First-principles data

Calculations on a freestanding (111)-oriented Hf<sub>0.5</sub>Zr<sub>0.5</sub>O<sub>2</sub> thin film 5 cation layers thick, cut from the ferroelectric orthorhombic Pca2_1 phase (polar axis c, Hf and Zr in alternate planes, at -1.5% biaxial strain, with 1 × (OH⁻ added on the positive face and H⁺ added on the negative face) per 44 Å² cell) with r2SCAN+rVV10 (remark: not checked against measurements) yield an average bond length in cation layer 1 from the positive polar surface of 2.132 Å, an average bond length in cation layer 2 from the positive polar surface of 2.129 Å, an average bond length in cation layer 3 from the positive polar surface of 2.130 Å, an average bond length in cation layer 4 from the positive polar surface of 2.129 Å and an average bond length in cation layer 5 from the positive polar surface of 2.109 Å. With r2SCAN+rVV10, we obtain for a freestanding (111)-oriented HfO<sub>2</sub> thin film 5 cation layers thick, cut from the ferroelectric orthorhombic Pca2_1 phase (P<sub>s</sub> along c, 1 × (NH<sub>2</sub>⁻ on the + face, H⁺ on the − face) adsorbed per cell of area 45 Å²) (remark: not checked against measurements) an average bond length in cation layer 1 from the positive polar surface of 2.140 Å, an average bond length in cation layer 2 from the positive polar surface of 2.131 Å, an average bond length in cation layer 3 from the positive polar surface of 2.131 Å, an average bond length in cation layer 4 from the positive polar surface of 2.130 Å and an average bond length in cation layer 5 from the positive polar surface of 2.109 Å. Calculations on a vacuum-separated ZrO<sub>2</sub> (011) slab containing 8 cation layers and constructed from the monoclinic structure (space group P21/c) (in-plane cell optimized, areas taken as A<sub>0</sub> (as cut), no surface passivation) with r2SCAN+rVV10 (remark: not checked against measurements) yield an average bond length d<sub>avg</sub> in cation layer 1 from the surface (mean of both sides of the slab) of 2.077 Å, an average bond length d<sub>avg</sub> in cation layer 2 from the surface (mean of both sides of the slab) of 2.133 Å, an average bond length d<sub>avg</sub> in cation layer 3 from the surface (mean of both sides of the slab) of 2.143 Å and an average bond length d<sub>avg</sub> in cation layer 4 from the surface (mean of both sides of the slab) of 2.145 Å.